Within DFT-LDA, Li12Cu3Se2Br13 in Cm (far pair) (remark: doubtful: the moment doesn't fit the electron count, so bands are partly filled on this k-mesh) is found to have a total magnetization of the cell of 0.828 μB and a maximum site-projected spin moment of 0.594 μB.
Substitutional I on the Se site (ISe) in skippenite (Bi2Se2Te) (site fraction 1/14) was studied in PET-OMAD-S+D3(BJ) (machine-learned potential), where its substitutional energy equals -0.30 eV.
Within DFT (PBEsol), substitutional I on the Se site (ISe) (site 5 of 5) in Mg2Cd4Se5Te in P1, no. 1 (site fraction 1/20) is found to have a substitutional energy of 0.77 eV.
Co substituting for Pd in V2Pd in Fd-3m (1 in 8) was studied in r2SCAN meta-GGA (remark: doubtful), where its total magnetization of the cell equals 3.537 μB.
Within r2SCAN+SOC, a neutral interstitial N atom (N_i) in Pd5CuIn2 in Pbam, no. 55 (32 atoms per supercell) is found to have an average DOS within approximately ±0.4 eV of the Fermi level of 0.323 states/eV per atom.
Within DFT-LDA, Bi substituting for Sn in stannite Cu2CdSnSe4 in I-42m (1 in 4) (remark: doubtful: it includes the strain energy of another functional's geometry) is found to have a substitutional energy of 1.04 eV.
The (11-20) facet of HfNi2As2 in P-3m1, no. 164 (d_slab = 5.9 Å) was studied in DFT-LDA, where its average DOS within approximately ±0.2 eV of the Fermi level equals 0.682 states/eV per atom.
Within r2SCAN meta-GGA, the (11-20) facet of La2ZnCrO6 in R-3, no. 148 (d_slab = 5.5 Å) (remark: doubtful: the result may have an error that comes from the set-up or the analysis) is found to have a maximum site-projected spin moment of 1.634 μB.
A neutral Pb vacancy in Pb2FeTaO6 in Amm2 (30-atom cell, from the pure elements) was studied in DFT (PBEsol) (remark: not the ground state), where its formation energy equals 1.93 eV.
The neutral Zn vacancy (VZn) in Pd2ZnIn in Fm-3m, no. 225 (32 atoms per supercell) was studied in r2SCAN meta-GGA, where its average DOS within approximately ±0.4 eV of the Fermi level equals 0.370 states/eV per atom.
Within HSE06 hybrid DFT, substitutional As on the O site (AsO) (6-fold site) in orthorhombic KNbO3 (site fraction 1/18) is found to have a calculated widest band gap in the vicinity of the Fermi level of 1.286 eV, a calculated energy gap between occupied and unoccupied states of 1.286 eV, a total magnetization of the cell of 1 μB and a maximum site-projected spin moment of 0.436 μB.
Within PET-OMAD-S (machine-learned potential), LaCu4Si2 in P2/m, no. 10 is found to have a cell volume per atom of 15.1 A^3/atom.
Substitutional Se on the P site (SeP) (site 2 of 2) in La4P3F in Cmmm, no. 65 (site fraction 1/12) was studied in DFT (PBEsol), where its average DOS within approximately ±0.4 eV of the Fermi level equals 0.433 states/eV per atom.
Neutral La on the Pd site (LaPd) (site 1 of 3) in La2PtPd5 in Pbam, no. 55 (supercell size: 32 atoms, reference: pure elements) was studied in HSE06 hybrid DFT (remark: doubtful: it includes the strain energy of another functional's geometry), where its formation energy equals 1.83 eV.
Within N12-SX, the (010) facet of CdZn4Se3Te2 in Imm2, no. 44 (d_slab = 6.3 Å) is found to have a calculated electronic band gap of 2.07 eV.
YLu7C3N in Cm was studied in PET-MAD-S 1.6 (machine-learned potential), where its polycrystalline shear wave velocity equals 2.038 km s⁻¹ and its elastic Debye temperature θD equals 245.1 K.
A neutral interstitial H atom (H_i) in Sr3Ir4Sn4 in I-42m, no. 121 (supercell size: 33 atoms, reference: pure elements) was studied in vdW-DF-C09 (remark: doubtful: it includes the strain energy of another functional's geometry), where its formation energy equals -0.24 eV.
Within r2SCAN+D3(BJ), the (10-11) facet of Ca3Sn in P63/m, no. 176 (d_slab = 12.4 Å) is found to have an average DOS within approximately ±0.2 eV of the Fermi level of 0.556 states/eV per atom.
The (11-20) facet of CaAg2S2 in P-3m1, no. 164 (d_slab = 4.1 Å) was studied in LDA+SOC, where its conduction band minimum below the vacuum level equals 3.68 eV.
Within HSE06 hybrid DFT, the neutral Al self-interstitial (Al_i) in Al4NPAs2 in Pmm2, no. 25 (supercell size: 32 atoms, reference: pure elements) (remark: doubtful: it includes the strain energy of another functional's geometry) is found to have a formation energy of 1.79 eV.
Within r2SCAN meta-GGA, neutral Al on the Ga site (AlGa) (site 4 of 4) in Ga4AlAs4Sb in R3m, no. 160 (30 atoms per supercell) is found to have an avg. 1NN radial relaxation around the defect (+ outward, − inward) of -0.001 angstrom and a largest displacement magnitude among host-lattice atoms of 0.002 angstrom.
A neutral interstitial O atom (O_i) in In2GaN3 in Cc, no. 9 (supercell size: 36 atoms, reference: pure elements) was studied in DFT (PBEsol), where its formation energy equals 0.86 eV.
Within HSE06 hybrid DFT, Hf2TiSiGe in Cm is found to have a heat of formation of -0.69 eV atom⁻¹.
Within rVV10, a sheet of Hf2TiS2Se4 in C2/m (2 layers) is found to have a conduction band minimum below the vacuum level of 5.49 eV.
TeAsCl in Cmc21, no. 36 was studied in HSE06+D3, where its cell volume per atom equals 26.9 A^3/atom.
Within r2SCAN+D3(BJ), the neutral Te vacancy (VTe) in ZrPtSe2Te2 in P-3m1, no. 164 (24 atoms per supercell) is found to have an average DOS within approximately ±0.4 eV of the Fermi level of 0.343 states/eV per atom.
Within DFT (PBEsol), the (110) facet of TaCo in Cmcm, no. 63 (d_slab = 8.5 Å) is found to have a γ_surf of 2.86 J/m2.
Within GW (G₀W₀@r2SCAN), Ga3Al2AsP3Sb in C2 is found to have a calculated electronic band gap of 1.66 eV.
Within HSE12, the (110) facet of La3Au2Si4 in C2/m, no. 12 (d_slab = 7.9 Å) is found to have an average DOS within approximately ±0.2 eV of the Fermi level of 0.198 states/eV per atom.
Within HSE06+D3, a two-dimensional crystal of TiSnSe4 in P2/c, no. 13 (1 monolayer) is found to have a calculated electronic band gap of 1.02 eV.
The neutral Ni vacancy (VNi) in NbNiSn in P63/mmc, no. 194 (supercell size: 36 atoms, reference: pure elements) was studied in r2SCAN+rVV10, where its formation energy equals 0.75 eV.
The neutral Al vacancy (VAl) (site 2 of 3) in Ni6GaAl5 in Cmmm, no. 65 (36 atoms per supercell) was studied in r2SCAN meta-GGA, where its average DOS within approximately ±0.4 eV of the Fermi level equals 0.492 states/eV per atom.